orthorhombic Sr5VN5 [Pbcm, #57] | r2SCAN meta-GGA | average atomic basin volume of strontium from Bader analysis: 18.6 Å3 | average atomic basin volume of vanadium from Bader analysis: 8.4 Å3 | average atomic basin volume of nitrogen from Bader analysis: 19.6 Å3
rhombohedral YMg2Zn9 [R-3m, #166] | r2SCAN meta-GGA | DOS at E_F: 0.34 per eV per atom
cubic HfMn3Rh4 [Im-3m, #229] | r2SCAN meta-GGA | number of electrons in occupied 5d states per Hf atom: 2.9 | centre of gravity of the occupied Hf 5d states with respect to the Fermi energy: -3.25 eV | number of electrons in occupied 3d states per Mn atom: 5.5 | centre of gravity of the occupied Mn 3d states with respect to the Fermi energy: -2.62 eV | number of electrons in occupied 4d states per Rh atom: 8.4 | centre of gravity of the occupied Rh 4d states with respect to the Fermi energy: -2.58 eV
monoclinic RbYSnTe3 [P2_1/m, #11] | r2SCAN+rVV10 | theoretical electronic band gap: 1.10 eV